## orthorhombic Pt2B (010) in No. 70, 10.7-Å-thick slab
r²SCAN+SOC results
density of states within about 0.2 eV of the Fermi energy: 0.347 states/eV per atom